When pyrite-type PdSe$_{2}$ (-1% uniaxial strain along [010]) is calculated with MACE-MPA-0 (machine-learned potential), the energy relative to the unstrained cell is 0.483 meV/atom and the uniaxial stress, positive in tension is -0.761 GPa.
When Mg3TeSe2 (space group Immm) (-1% biaxial strain in the (010) plane) is calculated with r2SCAN, the hole mass (harmonic mean over directions) is 0.465 m_e, the energy relative to the unstrained cell is 1.861 meV/atom and the mean in-plane stress, positive in tension is -1.343 GPa.
When CoN (space group F-43m) (-2% biaxial strain in the (110) plane) is calculated with v2-sregTM, the density of states within about 0.2 eV of the Fermi level is 0.725 states/eV per atom and the mean Fermi velocity is 4.829 10⁵ m/s.
When C4F12O5Sb2 (space group C2/c) is calculated with r2SCAN+D3(BJ), the lattice constant a is 12.35 Å, the lattice constant b is 13.57 Å, the lattice constant c is 9.147 Å, the density is 3.104 g/cm³, the mean distance to the nearest neighbour is 1.520 Å and the β of the conventional cell is 123.2 °.
When Al$_{4}$B$_{2}$P$_{5}$Sb (space group No. 156) is calculated with HSE06, the calculated band gap is 0.00 eV.
When Pt$_{3}$S$_{3}$TeSe$_{2}$ (space group No. 8) (+1.6% biaxial strain in the (001) plane) is calculated with PBEsol, the longest distance from S to its first shell of neighbours is 2.455 Å and the strain normal to the (001) plane is -0.142 %.
When Mg$_{2}$AlSi$_{2}$ (space group No. 71) (-1.6% uniaxial strain along [010]) is calculated with PBEsol, the density of states within about 0.2 eV of the Fermi level is 0.347 states/eV per atom, the energy relative to the unstrained cell is 2.590 meV/atom and the uniaxial stress, positive in tension is -2.930 GPa.
When Ru$_{4}$CoNi$_{3}$ (space group No. 44) (at 5 GPa) is calculated with BEEF-vdW, the magnetic moment is 0.14 μB/atom.
We ran WC on CuBiO$_{2}$ (space group No. 11) (-0.75% biaxial strain in the (001) plane) and found that its calculated band gap is 0.71 eV.
When LaPdGaSi (space group Cmcm) is calculated with PBEsol, the bulk modulus is 101 GPa.
We ran r2SCAN on Mg$_{3}$ZnPb$_{2}$S$_{4}$Se$_{2}$ (space group No. 1) (+1.5% biaxial strain in the (001) plane, other dimensions held) and found that its electron effective mass is 0.60 m_e.
When wurtzite ZnSe (space group No. 186) (+3% uniaxial strain along [11-20]) is calculated with SOGGA11, the calculated band gap is 1.71 eV. Experiment gives unstrained ZnSe (wurtzite, P63mc) a band gap of 2.8 eV.
When Ga$_{2}$Al$_{4}$As$_{3}$Bi$_{3}$ (space group No. 156) (on the lattice of Ga2Al4As3Sb3) is calculated with PBEsol, the reflectance at 589 nm is 41.69 %, the refractive index at 589 nm is 4.311, the extinction coefficient at 589 nm is 1.168, the refractive index at 193 nm is 0.890 and the extinction coefficient at 193 nm is 2.344.
When MoV$_{2}$Te$_{4}$ (space group No. 12) is calculated with PET-OMat-S (machine-learned potential), the bulk modulus is 53 GPa.
We ran SevenNet-0 (machine-learned potential) on ZnCu$_{7}$ (space group No. 225) and found that its shear modulus (Hill average) is 33.57 GPa, its Young's modulus (Hill average) is 93.20 GPa, its elastic constant C11 is 164.3 GPa, its elastic constant C12 is 125.7 GPa, its elastic constant C44 is 48.66 GPa and its Poisson's ratio (Hill average) is 0.388.
We ran PBEsol on NiCuSn$_{8}$ (space group No. 21) and found that its volume is 22.7 Å³/atom.
When HfV$_{2}$Se$_{6}$ (space group No. 12) is calculated with PBEsol+DMFT, the calculated band gap is 0.00 eV.
When Al7P2As4Sb (space group R3m) (at 4 GPa) is calculated with r2SCAN, the volume is 22.0 Å³/atom.
When Cr3Zn3O8 (space group R-3m) (spins parallel) is calculated with HSE06, the largest spin moment on one atom is 2.680 μB.
When Ag$_{8}$In$_{3}$Sn (space group No. 160) is calculated with r2SCAN (remark: doubtful: the k-mesh, or the interpolation on it, may be too coarse), the lattice constant a is 5.556 Å and the lattice constant c is 27.10 Å.
We ran mBEEF on Ta$_{2}$MnS$_{2}$Se$_{4}$ (space group No. 156) (remark: doubtful: it includes the strain energy of another functional's geometry) and found that its formation energy is -0.64 eV/atom.
We ran r2SCAN on beta-PbO$_{2}$ (space group No. 136) and found that its lattice constant a is 4.993 Å, its lattice constant c is 3.413 Å, its density is 9.335 g/cm³, its mean distance to the nearest neighbour is 2.170 Å and its shortest distance from Pb to another atom is 2.170 Å. As measured, it has a = 4.96, c = 3.39 Å (C4 (rutile) type) and a density of 9.6 g/cm³ (plattnerite).
When LaAlSiO (space group No. 186) (at 7.5 GPa) is calculated with r2SCAN+D3(BJ), the calculated band gap is 0.70 eV.
We ran PET-MAD-S 1.6 (machine-learned potential) on YCuGeS3 (space group P21/m) (remark: without LO-TO splitting) and found that its highest zone-center phonon is 310 cm-1.